[rev-vdW-DF2] AlH(N(CH₃)₃) on Ru(0001) (remark: this method missed its lab check): formation energy (reference phases: Al(s), CH₄(g), NH₃(g), H₂(g)) = -0.37 eV
[rev-vdW-DF2] CC(O)CC(C)O on Mo(321) (remark: this method missed its lab check): ΔE_form with CH₄, H₂O and H₂ gases as the energy reference = 4.35 eV